Computed values

trigonal Ru6Nb2TaTi3 in P-3m1, neutral Ti-site vacancy (VTi) (site 2 of 2), 36-atom cell by HSE12s -> near-Fermi-level density of states (DOS, window half-width ≈ 0.4 eV) 0.375 states/eV per atom
In3AlAs2Sb2 in Fmm2, neutral As-on-Al antisite, 32-atom cell, from the pure elements by HSE06 hybrid DFT (remark: doubtful: it includes the strain energy of another functional's geometry) -> defect formation energy 2.10 eV
YCoGa5 in P4/mmm, Ni substituting for Co, 1 in 4 by r2SCAN meta-GGA -> substitution energy E_sub -0.16 eV
monoclinic Cd5ZnS5Se in P2 by Stillinger-Weber (force field) -> transverse elastic wave velocity in the polycrystal 2.770 km/s, Debye temperature from elastic constants 315.5 K
orthorhombic Pt5Rh (100) surface in Cmmm, 7.8 Å film by HSE12 -> calculated electronic band gap 0.00 eV
blue gold (In2Au) by DFT (PBEsol) -> near-Fermi-level density of states (DOS, window half-width ≈ 0.2 eV) 0.347 states/eV per atom, average v_F 11.40 10⁵ m/s
monoclinic Pd3RhGe4 in Pm, neutral Rh-on-Ge antisite defect (RhGe) (site 1 of 4), 32-atom cell by r2SCAN meta-GGA -> near-Fermi-level density of states (DOS, window half-width ≈ 0.4 eV) 0.404 states/eV per atom
trigonal Pt5S2Se3Te5 in P3m1, Sb incorporated on the Te sublattice (SbTe) (site 4 of 5), 1 in 15 by r2SCAN+D3(BJ) -> near-Fermi-level density of states (DOS, window half-width ≈ 0.4 eV) 0.286 states/eV per atom
monoclinic W2SeTe3 in P2/m, 2D form, 4 layers by HSE06 hybrid DFT -> ionisation energy 4.78 eV
tetragonal NiK2Br5 in I4mm by vdW-DF2 -> calculated largest spacing between adjacent energy levels near the Fermi level 0.218 eV, calculated E_gap (HOMO-LUMO) 0.218 eV
tetragonal CuNiRu2 in P4/mmm, Mn incorporated on the Cu sublattice (MnCu), 1 in 9 by r2SCAN meta-GGA -> near-Fermi-level density of states (DOS, window half-width ≈ 0.4 eV) 1.147 states/eV per atom, spin polarization around the Fermi energy 4.69 %, highest spin magnetic moment among all atomic sites 3.488 μ_B
orthorhombic AgAu5Sc6 (010) surface in Cmmm, 21.5 Å film by HSE06 hybrid DFT -> work function φ 3.70 eV
metacinnabar (mercury sulfide), Pb incorporated on the Hg sublattice (PbHg), 1 in 16 by DFT (PBEsol) (remark: doubtful: it includes the strain energy of another functional's geometry) -> substitution energy E_sub -0.05 eV
hexagonal Sn2RhLa6 (10-10) surface in P-62m, 22.0 Å film by r2SCAN+D3(BJ)-ATM+SOC -> near-Fermi-level density of states (DOS, window half-width ≈ 0.2 eV) 1.004 states/eV per atom
TaHf2Se6, neutral Ta-on-Hf antisite defect (TaHf) in a sheet, 36-atom cell by r2SCAN meta-GGA -> near-Fermi-level density of states (DOS, window half-width ≈ 0.4 eV) 0.327 states/eV per atom
tetragonal Ru2MgGe2 in I4/mmm by PET-OMAD-S (machine-learned potential) -> bulk modulus K 130 GPa
MgSc6Ir5 in Immm, (001) surface, 20.6 Å film by DFT (PBEsol) -> near-Fermi-level density of states (DOS, window half-width ≈ 0.2 eV) 0.554 states/eV per atom
cubic GaCa3N in Pm-3m, neutral Ga-site vacancy (VGa), 35-atom cell by HSE06 hybrid DFT -> near-Fermi-level density of states (DOS, window half-width ≈ 0.4 eV) 0.479 states/eV per atom
PtAgO2 in C2/m by r2SCAN meta-GGA -> volume per atom 13.2 Å³ per atom
tetragonal Zn3PdRh2 (110) surface in P4/mmm, 8.4 Å film by r2SCAN meta-GGA -> surface formation energy 1.76 J/m²
tetragonal NbGaSr2O6 (100) surface in I4/m, 5.5 Å film by N12 -> electron affinity 1.45 eV
tetragonal BiGaPt5 in P4/mmm, As incorporated on the Bi sublattice (AsBi), 1 in 4 by TM -> substitution energy E_sub -0.14 eV
rhombohedral CuLaO3, F incorporated on the O sublattice (FO), 1 in 24 by r2SCAN+D3(BJ)-ATM (remark: doubtful) -> substitution energy E_sub -1.76 eV
L10 CuAu, Si incorporated on the Au sublattice (SiAu), 1 in 16 by HSE06 hybrid DFT (remark: doubtful: it relaxed to a cell whose proportions differ from the given one's by over 8%) -> substitution energy E_sub 0.48 eV